{"formula": "amorphous InGaZnO4 of low density (5.24 g/cm³)", "case": "In atom (bonded to 5 O; 3.83 Å from the defect) at an O vacancy holding one H (charge -1; as H on metal; the missing O was bonded to 2 Ga and 1 Zn; nearest metals Ga at 1.4 Å, Ga at 1.4 Å, Zn at 1.9 Å, Ga at 3.8 Å and In at 3.8 Å)", "xc": "r²SCAN", "remark": "not checked against measurements; a learned potential made the glass; metals trap two of the electrons, and in HSE06 such forms are almost never as stable as charge +1; without the cell's charged background, about 0.2 eV higher per unit of positive charge; with the core hole its sign may differ", "initial-state ΔBE(In 1s) vs. the In mean in the defect-free film [eV]": -0.08, "initial-state In 1s core-level binding energy shift relative to the same atom in the defect-free structure [eV]": 0.04}